## Sc6Ge2TeS3 (C2/m)
r2SCAN meta-GGA results
Te 5s orbital occupancy per atom: 1.7
Te 5s-band center vs. EF (occupied states): -12.62 eV
Te 5p orbital occupancy per atom: 4.6
Te 5p-band center vs. EF (occupied states): -4.17 eV
S 3p orbital occupancy per atom: 4.8
S 3p-band center vs. EF (occupied states): -5.11 eV

## Y6InAs2Te3 (C2/m)
r²SCAN+rVV10 results
ΔEf: -1.52 eV/atom

## Na2BeGeAs2 (P3m1)
r2SCAN meta-GGA results
electron band mass: 0.40 m₀

## ZrTa2B6 (P6/mmm)
r2SCAN meta-GGA results
position of the reflectivity dip: 390 nm
R at the reflectance dip: 37 %

## Pt5Co (C2/m)
r2SCAN meta-GGA results
ΔEf: -0.07 eV/atom

## europium trichloride (P21/m)
r²SCAN+rVV10 results
net spin moment: 1.50 μB/atom

## Ra2ScCmO6 (Fm-3m)
r2SCAN meta-GGA results
nearest-neighbour Sc–O distance: 2.12 Å
dNN(Cm–O): 2.16 Å
nearest-neighbour Ra–O distance: 3.03 Å

## Pd4MgSc3 (R-3m)
r2SCAN meta-GGA results
⟨ε2^inter⟩ (800–2500 nm): 22

## Ce3Rb3GeS8 (R-3m)
r²SCAN+rVV10 results
density of states at the Fermi energy: 0.92 per eV per atom

## Zn6Pu2Pa (R-3m)
r2SCAN meta-GGA results
reflectance (λ = 450 nm): 60 %
reflectance (λ = 550 nm): 62 %
reflectance (λ = 633 nm): 61 %
reflectance (λ = 650 nm): 61 %

## Mo2VB2 (Cmmm)
r2SCAN meta-GGA results
shortest B–B distance: 1.84 Å
nearest-neighbour Mo–B distance: 2.32 Å
nearest-neighbour V–B distance: 2.34 Å

## URa2S6 (P42/nmc)
HSE06 hybrid DFT results
computed energy band gap: 2.06 eV

## Sn3NiSr2 (Fmmm)
r2SCAN meta-GGA results
strontium 4d density of states at the Fermi energy per eV per strontium atom: 0.36
nickel 3d density of states at the Fermi energy per eV per nickel atom: 0.75
tin 5s density of states at the Fermi energy per eV per tin atom: 0.013
tin 5p density of states at the Fermi energy per eV per tin atom: 0.41

## PbAgDy (P63mc)
r2SCAN meta-GGA results
Dy 5d orbital occupancy per atom: 2.1
Dy 5d-band center vs. EF (occupied states): -2.49 eV
Ag 4d orbital occupancy per atom: 9.7
Ag 4d-band center vs. EF (occupied states): -5.55 eV
Pb 6s orbital occupancy per atom: 1.5
Pb 6s-band center vs. EF (occupied states): -9.42 eV

## ordered Cs0.6Rb0.4I (C2/m)
r²SCAN+rVV10 results
mean atomic volume: 53.2 A^3/atom

## rubidium iodate (Pmn21)
r²SCAN shifted to the HSE06 gap results
direct optical absorption onset E_onset at 1 μm⁻¹: 3.88 eV
computed blueshift of the absorption onset from the bandgap: 0.04 eV
direct optical absorption onset E_onset at 10 μm⁻¹: 4.50 eV
direct optical absorption coefficient α at λ = 589 nm: 0.00 per μm
ideal PCE at 0.5 μm absorber thickness (direct transitions only): 0.1 %

## BiLa2O5 (C2)
r2SCAN meta-GGA results
electron band mass: 1.10 m₀

## PdCd6O8 (Fm-3m)
r²SCAN with spin–orbit coupling results
valence-band split-off energy: 0.064 eV
valence-band spin-splitting energy: 0.00 meV
k-linear spin-splitting coefficient of the valence band: 0.00 eV Å
magnitude of the conduction-band spin splitting: 0.00 meV
conduction-band spin-splitting constant α: 0.00 eV Å

## NiMn2O8 (P-3)
r²SCAN+U+rVV10 results
n-type DOS effective mass: 2.0 m₀
effective density of states in the conduction band at 300 K: 6.9e+19 per cm³
gap to the next-higher conduction band in the same spin channel: 0.37 eV
energy distance to the bottom of the conduction band of opposite spin: 0.23 eV
hole effective mass: 2.3 m₀
mdh*: 4.3 m₀

## PdGeSe3 (C2/m)
r²SCAN+rVV10 results
bulk/shear modulus ratio: 1.99
vl: 2.81 km s⁻¹
shear wave velocity: 1.54 km s⁻¹
average elastic wave velocity vm: 1.72 km s⁻¹
θ_Debye: 177 K
glass limit of κ_lat: 0.39 W/(m K)

## defect chalcopyrite zinc gallium selenide
r2SCAN meta-GGA results
avg. Bader charge (Zn): 0.82 e
avg. Bader charge (Ga): 1.08 e
avg. Bader charge (Se): -0.74 e

## AuSiAs (C2)
HSE06 hybrid DFT results
computed smallest direct band-gap energy Eg,dir: 1.15 eV
computed SOC-corrected band gap: 0.78 eV
computed min. direct gap (incl. SOC): 1.10 eV

## Pu2ScCaO8 (P2)
r²SCAN+U results
ΔEf: -3.12 eV/atom

## PtLuSi (Pnma)
r2SCAN meta-GGA results
Si 3p orbital occupancy per atom: 3.0
Si 3p-band center vs. EF (occupied states): -3.67 eV

## Bi2Pd4Ca3 (C2/m)
r2SCAN meta-GGA results
imaginary part of the dielectric constant due to interband transitions at 0.5 eV: 18
imaginary part of the dielectric constant due to interband transitions at 0.75 eV: 26
imaginary part of the dielectric constant due to interband transitions at 1 eV: 25
imaginary part of the dielectric constant due to interband transitions at 1.25 eV: 26
imaginary part of the dielectric constant due to interband transitions at 1.5 eV: 25
imaginary part of the dielectric constant due to interband transitions at 2 eV: 16

## GaCoCuO4 (Imma)
r²SCAN+U shifted to the HSE06 gap results
computed blueshift of the absorption onset from the bandgap: 0.27 eV
direct optical absorption onset E_onset at 10 μm⁻¹: 2.09 eV
direct optical absorption coefficient α at λ = 589 nm: 12 per μm
ideal PCE at 0.5 μm absorber thickness (direct transitions only): 21.7 %

## CoScAs (P-62m)
r2SCAN meta-GGA results
mean Bader basin volume V_Bader of Sc: 10.4 Å³
mean Bader basin volume V_Bader of Co: 14.0 Å³
mean Bader basin volume V_Bader of As: 20.9 Å³

## SrBiB2O6 (C2/c)
r2SCAN meta-GGA results
computed energy band gap: 0.00 eV

## MgFeSi4O10 (P4/ncc)
r²SCAN+U results
electron band mass: 40.00 m₀

## Ra2AcRuO6 (C2/m)
r2SCAN meta-GGA results
n-type DOS effective mass: 1.5 m₀
effective density of states in the conduction band at 300 K: 4.7e+19 per cm³
gap to the next-higher conduction band in the same spin channel: 0.39 eV
hole effective mass: 3.3 m₀
mdh*: 4.0 m₀
effective DOS Nv (T = 300 K): 2e+20 per cm³

## Al2Ti5 (C2/m)
r2SCAN meta-GGA results
logarithmic volume derivative of the magnetic moment: 3.66
bulk modulus: 111 GPa

## Hg2RbF5 (Cmcm)
r2SCAN meta-GGA results
n-type DOS effective mass: 0.53 m₀
effective density of states in the conduction band at 300 K: 9.7e+18 per cm³
energy of the next conduction band above the lowest one: 1.05 eV
hole effective mass: 3.0 m₀
mdh*: 7.6 m₀
effective DOS Nv (T = 300 K): 5.2e+20 per cm³